Computed values

Ga5AsSb4 (#82), (100) face, slab thickness = 19.0 Å
functional: HSE06@PBE
calculated direct gap Eg,dir: 1.286 eV
experiment: bulk GaAs0.2Sb0.8 (alloy, F-43m): band gap 0.68 eV (polycrystal, 300 K, optical)